Calculated properties

Compound	Case	Method	Result
gaseous SOI2	name: diiodooxosulfur	ωB97X-D3(BJ)	stockholder (Hirshfeld) charge on S 0.31 e; stockholder (Hirshfeld) charge on O -0.27 e; q_Hirshfeld per I atom -0.02 e
gaseous SH(NEtMe)	name: (ethylmethylamido)hydridosulfur	ωB97X-D3(BJ)	stockholder (Hirshfeld) charge on S -0.01 e; q_Hirshfeld(terminal H on central S) 0.04 e; Hirshfeld charge on the NEtMe ligand -0.03 e